- In5Ga3As8 in Pm, neutral arsenic vacancy (V_As) (site 5 of 8), supercell size: 32 atoms, reference: pure elements: TM (remark: doubtful: it includes the strain energy of another functional's geometry) defect formation enthalpy ΔH_f 2.50 eV
- ScRuPtSn in I-4m2, neutral scandium on the tin site (Sc_Sn), supercell size: 32 atoms, reference: pure elements: r²SCAN defect formation enthalpy ΔH_f -0.86 eV
- CdSnCl6 in R-3, neutral interstitial cadmium (Cd_i), supercell size: 32 atoms, reference: pure elements: GGA-PBEsol defect formation enthalpy ΔH_f -0.52 eV
- SnI2O6F2 in P21, neutral fluorine vacancy (V_F) (site 2 of 2), supercell size: 44 atoms, reference: pure elements: vdW-DF-cx (remark: doubtful: it includes the strain energy of another functional's geometry) defect formation enthalpy ΔH_f 4.11 eV